First-principles data

compound & space group & system & functional & calculated minimum vertical band gap [eV] \\
\hline
ZrGeO4 & I41/a & +4.5% biaxial strain in the (001) plane & DFT-LDA & 3.240 \\